r²SCAN+rVV10 gives monoclinic SbNSe (P2_1/c) an energy above the hull (EAH) of 95 meV/atom, a cohesive energy of the solid of 3.51 eV/atom, a density of 3.58 g/cm3 and a ΔHf (incl. SOC) of -0.079 eV/atom.

r2SCAN predicts that monoclinic Al2O3 (P2_1/c) has an electron effective mass me* at 21° from a of 0.38 m_e, a me* along [101] of 0.40 m_e and a me* along b of 0.41 m_e.

r²SCAN+U gives Mn3CrSn2(PO4)6 (P1) a computed minimum direct band gap of 0.60 eV and a computed energy gap including spin-orbit interaction of 0.58 eV.

r²SCAN+rVV10 gives monoclinic Ca2(CN2)I2 (C2/m) a formation energy per atom of -1.38 eV/atom.

r²SCAN+rVV10 gives Tl2ReCl6 (Fm-3m) an energy above the hull (EAH) of 0.0 meV/atom, a cohesive energy of the solid of 3.45 eV/atom, a density of 5.81 g/cm3 and a ΔHf (incl. SOC) of -1.109 eV/atom.

r2SCAN gives tetragonal Ni9GaSb2 (P4/mmm) a DOS at the Fermi level of 0.38 per eV per atom.

r2SCAN gives tetragonal Sr2Zn4InGe3 (P-4m2) an interband contribution to ε2 at 0.5 eV of 19, an interband contribution to ε2 at 0.75 eV of 21, an interband contribution to ε2 at 1 eV of 18, an interband contribution to ε2 at 1.25 eV of 14, an interband contribution to ε2 at 1.5 eV of 14 and an interband contribution to ε2 at 2 eV of 19.

Measurements on CaGeO3 (P-1) find a density of 3.75 g/cm³ (wollastonite type) and a bulk modulus of 82 GPa (wollastonite). Measurements on CaGeO3 (perovskite, Pnma) find a shear modulus of 109 GPa (isotropic aggregate value). r2SCAN predicts that triclinic CaGeO3 (P-1) has a shear modulus of 36.0 GPa, a Young's modulus of 92.8 GPa, a Poisson's ratio of 0.29, a density of 3.96 g/cm3, a B of 71.2 GPa and a universal elastic anisotropy (AU) of 1.2.

r2SCAN gives tetragonal Mg4PdGa (I422) a distance between the nearest palladium and gallium atoms of 2.60 Å and a distance between the nearest magnesium and palladium atoms of 2.81 Å.

r²SCAN+rVV10 gives TlCaCuCl4 (P21/m) a formation energy per atom of -1.71 eV/atom.

r2SCAN predicts that orthorhombic Ti2O (Cmcm) has an unscreened Drude plasma frequency ħω_p of 3.11 eV, a minimum unscreened plasma energy over polarizations of 2.12 eV, a ħω of the lowest plasmon of 15.22 eV, a plasmonic quality factor −ε1/ε2 at 633 nm of 0.02, a total solar absorptance of an opaque surface of 43 % and a luminous transmittance T_lum for a 10 nm thin film of 23 %.

r²SCAN+rVV10 predicts that Fr2GeOS2 (C2/m) has a Vzz(Ge) of 9.83 ×10²¹ V/m², a Ge quadrupolar asymmetry parameter ηQ of 0.38, a magnitude of e²qQ/h at the Ge site of 46.6 MHz, a highest Ge NQR frequency of 7.67 MHz, a Vzz(O) of -9.33 ×10²¹ V/m² and an O quadrupolar asymmetry parameter ηQ of 0.90.

r²SCAN+rVV10 gives triclinic C9H12O8Zn (P-1) a mean Bader effective charge QB of Zn of 1.43 e, a mean Bader effective charge QB of H of 0.36 e, a mean Bader effective charge QB of C of 0.48 e and a mean Bader effective charge QB of O of -1.25 e.

r²SCAN+rVV10 gives monoclinic RbBe2Br5 (C2) a valence-band separation Ev1 − Ev2 of 0.00 eV.

r²SCAN+rVV10 predicts that monoclinic Tl3Cr2SbSe6 (C2/m) has a partial DOS of Tl 6s states at EF per eV and Tl atom of 0.006, a partial DOS of Tl 6p states at EF per eV and Tl atom of 0.076, a partial DOS of Cr 3d states at EF per eV and Cr atom of 0.17, a partial DOS of Sb 5s states at EF per eV and Sb atom of 0.032, a partial DOS of Sb 5p states at EF per eV and Sb atom of 0.010 and a partial DOS of Se 4p states at EF per eV and Se atom of 0.040.

r²SCAN shifted to the HSE06 gap + SOC gives tetragonal Ra2IBrF2 (P4mm) a long-wavelength index of refraction of 1.83, an optical permittivity ε_opt of 3.34, a real refractive index (589 nm) of 1.86, a birefringence Δn at long wavelengths of 0.012, a birefringence at 589 nm of 0.013 and a V-number of 37.